DFT results

- Mg3CdO4 in C2/m, no. 12: PBEsol static dielectric constant 14.2
- CsClF6 in R-3m, no. 166, -1% strain applied along the [11-20] axis: r²SCAN static dielectric constant 7.5
- KRbNa2ZrS3Se in Cm, no. 8: PBEsol (remark: doubtful: the cells may differ in a second way, such as a distortion that only some of them made, so their differences needn't come from the stated change) static dielectric constant 5.5
- BaInAlTe4 in P4/nbm: r2SCAN+D4 static dielectric constant 10.1